Calculated properties

With DFT (LDA), we obtain for AuAgLu$_{2}$Sr$_{2}$S$_{6}$ [Amm2, no. 38] (remark: doubtful: it includes the strain energy of another functional's geometry) an energy of mixing ΔE$_{mix}$ (reference states: SrLuAuS$_{3}$ and SrLuAgS$_{3}$, both in space group Cmcm) of -0.228 meV/atom.